ordered VTe0.0625Se0.9375 (Fmm2, no. 42) was studied in DFT-HSE06, where its theoretical bandgap equals 2.3 eV.

Within DFT-HSE06, ReZr15O32 (P1, no. 1) is found to have a theoretical bandgap of 3.2 eV.

Ba15Zr4Ti12SnO48 (Cm) (no spin) was studied in DFT-HSE06, where its theoretical bandgap equals 3.2 eV.

Within DFT-r2SCAN, Ni4Si5 (P63/mmc, no. 194) (spin-unpolarized) is found to have a theoretical bandgap of 0.0 eV.

α-rubidium azide (I4/mcm, no. 140) was studied in DFT-HSE06, where its theoretical bandgap equals 5.5 eV.

Within DFT-HSE06, high-temperature lanthanum borate is found to have a theoretical bandgap of 6.2 eV.

Sn3In8ReMg4As16 (I-4m2, no. 119) was studied in DFT-HSE06, where its theoretical bandgap equals 0.6 eV.

Within GW (G₀W₀@r2SCAN), NaOCN (R3m) is found to have a theoretical bandgap of 8.3 eV.